Calculated properties

Calculations on Sr8Ni (Fm-3m) with DFT-r2SCAN yield an energy of formation of 0.0 eV per atom.